Calculations on the aqueous cleavage of the Ge-O bond of GeCl(OH)2-OGeH3 (a cluster model of GeO2) by water (3 further explicit waters, in pure water, associative path) with r2SCAN-D4/SMD//B3LYP-D4 (remark: this method missed its lab check; in ωB97M-V/SMD it lies below a neighboring minimum, so is no barrier from that side) yield a Gibbs energy of the second transition state relative to the separated reactants (H transfer, 25 °C) of 5.9 kJ/mol and a Gibbs energy of the third transition state relative to the separated reactants (H transfer, 25 °C) of -2.0 kJ/mol.
Calculations on the aqueous cleavage of the Si-N bond of Si(NH2)3-NHCH3 (a cluster model of SiCN) by F⁻ (3 further explicit waters, etchant at 1 mol/L, associative path) with LC-ωPBE-D3(BJ)/SMD//B3LYP-D4 (remark: this method missed its lab check; in ωB97M-V/SMD it lies below a neighboring minimum, so is no barrier from that side) yield a Gibbs energy of the second transition state relative to the separated reactants (H transfer, 25 °C) of 55.9 kJ/mol.
Calculations on Ge-H bond oxidation by H2O2 in water (SiGe cluster model GeH(SiH3)F-H) (stepwise oxidative pathway, 1 M etchant, 3 added explicit waters) with ωB97M-V/SMD//B3LYP-D4 (remark: this method missed its lab check; probably too high, as this functional overestimates saddles with a long O-O bond) yield a Gibbs energy of the second transition state relative to the separated reactants (H-O forms, Ge-H breaks and O-O breaks, 25 °C) of 140.9 kJ/mol.
With r2SCAN-D4/SMD//B3LYP-D4, we obtain for HCl-induced splitting of GeCl(OH)2-OGeH3 (GeO2 model cluster) at its Ge–O bond under aqueous conditions (microsolvated by 3 additional H2O, c(preassociated etchant) = 1 mol/L, associative path) (remark: this method missed its lab check; in ωB97M-V/SMD it lies below a neighboring minimum, so is no barrier from that side) a Gibbs energy of the second transition state relative to the separated reactants (H transfer, 25 °C) of 17.8 kJ/mol.
Calculations on the aqueous cleavage of the Si-N bond of Si(NHSiH3)3-NH2 (a cluster model of silicon nitride) by water (helped by acetic acid) (3 extra explicit H2O, [etchant] = 1 M, associative pathway) with r2SCAN-D4/SMD//B3LYP-D4 (remark: this method missed its lab check; in ωB97M-V/SMD it lies below a neighboring minimum, so is no barrier from that side) yield a Gibbs energy of the second transition state relative to the separated reactants (H transfer, 25 °C) of 2.8 kJ/mol and a Gibbs energy of the third transition state relative to the separated reactants (Si-N breaks, 25 °C) of 6.9 kJ/mol.
With r2SCAN-D4/SMD//B3LYP-D4, we obtain for the aqueous cleavage of the Ge-F bond of [GeF5-F]²⁻ by water (helped by HF) (with 3 extra water molecules treated explicitly, 1 mol L⁻¹ etchant, via a dissociative pathway) (remark: this method missed its lab check; no saddle was found, so a constrained structure stands in for it; continuum solvation is poor at so high a charge) a Gibbs energy of the second transition state relative to the separated reactants (Ge-O forms, 25 °C) of 76.0 kJ/mol.
With ωB97M-V/C-PCM//B3LYP-D4, we obtain for the aqueous cleavage of the Si-Si bond of SiH3-SiH3 (a cluster model of silicon) by water (direct pathway with no adduct intermediate, in pure water, 3 extra water molecules treated explicitly) (remark: this method missed its lab check; in ωB97M-V/SMD it lies below a neighboring minimum, so is no barrier from that side) a Gibbs energy of the second transition state relative to the separated reactants (2 H transfers, 25 °C) of 116.3 kJ/mol.
Calculations on the Ga-As bond-breaking step in wet etching of GaAs (modeled by the Ga(OH)2(H2O)-AsH2 cluster) by liquid water (extra explicit H2O: 4, medium: pure water, reaction: hydrolysis) with PBE0-D3(BJ)/SMD//B3LYP-D4 (remark: this method missed its lab check; in ωB97M-V/SMD it lies below a neighboring minimum, so is no barrier from that side; includes the metal's uptake of water; the metal may hold too few waters) yield a Gibbs energy of the second transition state relative to the separated reactants (Ga-As breaks, 25 °C) of 26.9 kJ/mol.
Calculations on the reaction of aqueous HCl with Ga(OH)2(H2O)-OSn(OH)3 (a model cluster for oxides of In, Ga, Zn or Sn, including IGZO and ITO) that breaks the Ga-O bond (3 additional explicit water molecules, 1 M preassociated etchant, incoming ligand binds to the metal first) with LC-ωPBE-D3(BJ)/SMD//B3LYP-D4 (remark: this method missed its lab check; the vibrations don't confirm a saddle; includes the metal's uptake of water; the metal may hold too few waters; forms with a further bridge, which can be much lower, were left out) yield a Gibbs energy of the second transition state relative to the separated reactants (Ga-O breaks, 25 °C) of -79.4 kJ/mol.
With LC-ωPBE-D3(BJ)/SMD//B3LYP-D4, we obtain for the aqueous cleavage of the Si-O bond of Si(OH)F2-OH by acid hydrolysis with H3O⁺ (3 further explicit waters, etchant at 1 mol/L, associative path) (remark: this method missed its lab check; in ωB97M-V/SMD it lies below a neighboring minimum, so is no barrier from that side; probably too high, as the hydronium must stay beside the bond) a Gibbs energy of the second transition state relative to the separated reactants (H transfer, 25 °C) of 53.0 kJ/mol and a Gibbs energy of the third transition state relative to the separated reactants (H transfer, 25 °C) of 53.2 kJ/mol.
With LC-ωPBE-D3(BJ)/SMD//B3LYP-D4, we obtain for Ge–O bond cleavage in GeH2(GeH3)–OH (germanium cluster model) by H3PO4 in aqueous solution (3 extra explicit H2O, [etchant] = 1 M, associative pathway) (remark: this method missed its lab check; no saddle was found, so a constrained structure stands in for it) a Gibbs energy of the second transition state relative to the separated reactants (Ge-O breaks, 25 °C) of 16.6 kJ/mol.
Calculations on the silicon nitride wet-etch step in which aqueous H3O⁺ breaks the Si-N bond of the model cluster Si(NH2)(OH)2-N(SiH3)2 by acid hydrolysis (3 extra explicit H2O, [etchant] = 1 M, associative pathway) with r2SCAN-D4/SMD//B3LYP-D4 (remark: this method missed its lab check; in ωB97M-V/SMD it lies below a neighboring minimum, so is no barrier from that side) yield a Gibbs energy of the second transition state relative to the separated reactants (H transfer, 25 °C) of -2.3 kJ/mol.
Calculations on the Ge-Si bond-breaking step in wet etching of SiGe (modeled by the GeH(OH)2-SiH3 cluster) by liquid water (direct pathway with no adduct intermediate, in pure water, 3 extra water molecules treated explicitly) with PBE0-D3(BJ)/SMD//B3LYP-D4 (remark: this method missed its lab check; in ωB97M-V/SMD it lies below a neighboring minimum, so is no barrier from that side) yield a Gibbs energy of the second transition state relative to the separated reactants (2 H transfers, 25 °C) of 143.1 kJ/mol.
Calculations on HF2⁻-induced splitting of Si(OH)3-NHBH2 (SiBN model cluster) at its Si–N bond under aqueous conditions (3 extra explicit H2O, [etchant] = 1 M, associative pathway) with LC-ωPBE-D3(BJ)/SMD//B3LYP-D4 (remark: this method missed its lab check; in ωB97M-V/SMD it lies below a neighboring minimum, so is no barrier from that side) yield a Gibbs energy of the second transition state relative to the separated reactants (H transfer, 25 °C) of 66.4 kJ/mol.
Calculations on the aqueous cleavage of the Si-N bond of Si(OH)3-NHSiH3 (a cluster model of silicon nitride) by water (3 further explicit waters, in pure water, associative path) with ωB97M-V/SMD//B3LYP-D4 (remark: this method missed its lab check; in ωB97M-V/SMD it lies below a neighboring minimum, so is no barrier from that side) yield a Gibbs energy of the second transition state relative to the separated reactants (Si-N breaks, 25 °C) of 21.7 kJ/mol.
With LC-ωPBE-D3(BJ)/SMD//B3LYP-D4, we obtain for the aqueous cleavage of the Si-Si bond of SiH-Si across the dimer of a nine-atom cage cut from Si(100) and capped with H (a cluster model of silicon) by HF (adduct-free direct pathway, 1 M etchant, 3 added explicit waters) (remark: this method missed its lab check; in ωB97M-V/SMD it lies below a neighboring minimum, so is no barrier from that side) a Gibbs energy of the second transition state relative to the separated reactants (H transfer, 25 °C) of 101.1 kJ/mol.
Calculations on H3PO4-mediated Sn–O bond scission in aqueous Sn(OH)3-OSn(OH)2CH3 (a molecular model of a tin-oxo photoresist) (3 additional explicit water molecules, 1 M etchant, pathway in which the metal first binds the incoming group) with LC-ωPBE-D3(BJ)/SMD//B3LYP-D4 (remark: this method missed its lab check; no saddle was found, so a constrained structure stands in for it; in ωB97M-V/SMD it lies below a neighboring minimum, so is no barrier from that side; includes the metal's uptake of water; the metal may hold too few waters; forms with a further bridge, which can be much lower, were left out) yield a Gibbs energy of the second transition state relative to the separated reactants (Sn-O breaks, 25 °C) of -37.2 kJ/mol.
With ωB97M-V/SMD//B3LYP-D4, we obtain for aqueous-phase silicon–nitrogen bond hydrolysis assisted by H3PO4 in silicon nitride modeled as the Si(NH2)3-NHSiH3 cluster (3 extra explicit H2O, [etchant] = 1 M, associative pathway) (remark: this method missed its lab check; in ωB97M-V/SMD it lies below a neighboring minimum, so is no barrier from that side) a Gibbs energy of the second transition state relative to the separated reactants (H transfer, 25 °C) of -0.6 kJ/mol, a Gibbs energy of the third transition state relative to the separated reactants (3 H transfers, 25 °C) of -4.0 kJ/mol and a Gibbs energy of the fourth transition state relative to the separated reactants (H transfer, 25 °C) of -41.9 kJ/mol.
With ωB97M-V/SMD//B3LYP-D4, we obtain for the aqueous cleavage of the Si-Cl bond of Si(OSiH3)2(OH)-Cl (a cluster model of SiO2 with leftover Cl) by HF (3 extra explicit H2O, [etchant] = 1 M, associative pathway) (remark: this method missed its lab check; in ωB97M-V/SMD it lies below a neighboring minimum, so is no barrier from that side) a Gibbs energy of the second transition state relative to the separated reactants (Si-Cl breaks, 25 °C) of 20.0 kJ/mol.
With PBE0-D3(BJ)/SMD//B3LYP-D4, we obtain for the aqueous cleavage of the Sb-O bond of Sb(OH)2-OSb(OH)2 (a cluster model of the native oxide of a III-V compound of Sb) by H3PO4 (3 further explicit waters, etchant at 1 mol/L, associative path) (remark: this method missed its lab check; no saddle was found, so a constrained structure stands in for it) a Gibbs energy of the second transition state relative to the separated reactants (Sb-O breaks, 25 °C) of 3.5 kJ/mol.
With r2SCAN-D4/SMD//B3LYP-D4, we obtain for the hydrolytic cleavage in water, aided by NH3, of the silicon–fluorine bond of fluorinated SiO2 modeled as a Si(OSiH3)3–F cluster (3 extra explicit H2O, [etchant] = 1 M, associative pathway) (remark: this method missed its lab check; in ωB97M-V/SMD it lies below a neighboring minimum, so is no barrier from that side) a Gibbs energy of the second transition state relative to the separated reactants (H transfer, 25 °C) of 18.0 kJ/mol.
Calculations on the aqueous oxidation of the Ge-H bond of Ge(SiH3)F2-H (a cluster model of SiGe) by peracetic acid (3 further explicit waters, etchant at 1 mol/L, multistep oxidation) with ωB97M-V/C-PCM//B3LYP-D4 (remark: this method missed its lab check; probably too high, as this functional overestimates saddles with a long O-O bond) yield a Gibbs energy of the second transition state relative to the separated reactants (H-O forms, Ge-H breaks, O-O breaks and H transfer, 25 °C) of 137.3 kJ/mol.
Calculations on the oxidation of the Si–H bond in the SiGe cluster model Si(GeH3)F2–H by HO2⁻ in water (stepwise oxidative pathway, 1 M etchant, 3 added explicit waters) with ωB97M-V/SMD//B3LYP-D4 (remark: this method missed its lab check; probably too high, as this functional overestimates saddles with a long O-O bond) yield a Gibbs energy of the second transition state relative to the separated reactants (H-O forms, Si-H breaks, O-O breaks and H transfer, 25 °C) of 26.0 kJ/mol.
Calculations on aqueous-phase Si–O bond scission by HF in the Si model cluster Si(SiH3)3-OH (3 extra explicit H2O, [etchant] = 1 M, associative pathway) with r2SCAN-D4/SMD//B3LYP-D4 (remark: this method missed its lab check; in ωB97M-V/SMD it lies below a neighboring minimum, so is no barrier from that side) yield a Gibbs energy of the second transition state relative to the separated reactants (Si-O breaks and 2 H transfers, 25 °C) of 56.6 kJ/mol.
Calculations on the Si–Br bond-breaking reaction between the F⁻ anion and SiH3-Br with water as solvent (3 extra explicit H2O, [etchant] = 1 M, associative pathway) with ωB97M-V/SMD//B3LYP-D4 (remark: this method missed its lab check; no saddle was found, so a constrained structure stands in for it) yield a Gibbs energy of the second transition state relative to the separated reactants (Si-Br breaks, 25 °C) of -24.3 kJ/mol.
Calculations on HF-induced Si–C bond rupture in Si(OH)3-C(SiH3)3 (a molecular model of SiC or SiCO) in aqueous media (3 extra explicit H2O, [etchant] = 1 M, associative pathway) with LC-ωPBE-D3(BJ)/SMD//B3LYP-D4 (remark: this method missed its lab check; no saddle was found, so a constrained structure stands in for it) yield a Gibbs energy of the second transition state relative to the separated reactants (Si-C breaks, 25 °C) of 122.1 kJ/mol.
Calculations on the aqueous cleavage of the Si-H bond of Si(SiH3)(PH2)(OH)-H (a cluster model of silicon with phosphorus) by F⁻ (3 extra explicit H2O, [etchant] = 1 M, associative pathway) with ωB97M-V/SMD//B3LYP-D4 (remark: this method missed its lab check; no saddle was found, so a constrained structure stands in for it) yield a Gibbs energy of the second transition state relative to the separated reactants (Si-H breaks, 25 °C) of 83.1 kJ/mol.
With r2SCAN-D4/SMD//B3LYP-D4, we obtain for the cleavage of the Si–Si bond in the Si cluster model Si(SiH3)F2-SiH3 by aqueous F⁻ (3 extra explicit H2O, [etchant] = 1 M, associative pathway) (remark: this method missed its lab check; no saddle was found, so a constrained structure stands in for it) a Gibbs energy of the second transition state relative to the separated reactants (Si-Si breaks, 25 °C) of 47.1 kJ/mol.
Calculations on Si-Ge bond breaking by F⁻(aq) in SiGe modeled as a Si(GeH3)2(OH)-GeH3 cluster (3 extra explicit H2O, [etchant] = 1 M, associative pathway) with ωB97M-V/C-PCM//B3LYP-D4 (remark: this method missed its lab check; no saddle was found, so a constrained structure stands in for it) yield a Gibbs energy of the second transition state relative to the separated reactants (Si-Ge breaks, 25 °C) of 31.1 kJ/mol.
Calculations on the aqueous cleavage of the Si-N bond of Si(OH)2-NH in the ring Si(OH)2NH(SiH2NH) (a cluster model of silicon nitride) by water (3 further explicit waters, in pure water, associative path) with ωB97M-V/C-PCM//B3LYP-D4 (remark: this method missed its lab check; in ωB97M-V/SMD it lies below a neighboring minimum, so is no barrier from that side) yield a Gibbs energy of the second transition state relative to the separated reactants (Si-N breaks and 3 H transfers, 25 °C) of 38.8 kJ/mol.
Calculations on the oxidation of the Ga–As bond in the GaAs cluster model Ga(OH)2(H2O)-AsH2 by H2O2 in aqueous solution (1 further explicit water, etchant at 1 mol/L, multistep oxidation) with ωB97M-V/SMD//B3LYP-D4 (remark: this method missed its lab check; no saddle was found, so a constrained structure stands in for it; includes the metal's uptake of water; the metal may hold too few waters) yield a Gibbs energy of the second transition state relative to the separated reactants (Ga-As breaks, 25 °C) of -219.1 kJ/mol.
Calculations on the aqueous cleavage of the Si-O bond of SiF2-O in the ring SiF2O(SiH2O)2 (a cluster model of strained SiO2) by water (helped by H3PO4) (3 extra explicit H2O, [etchant] = 1 M, associative pathway) with PBE0-D3(BJ)/SMD//B3LYP-D4 (remark: this method missed its lab check; in ωB97M-V/SMD it lies below a neighboring minimum, so is no barrier from that side) yield a Gibbs energy of the second transition state relative to the separated reactants (H transfer, 25 °C) of 27.2 kJ/mol and a Gibbs energy of the third transition state relative to the separated reactants (Si-O breaks and H transfer, 25 °C) of 30.0 kJ/mol.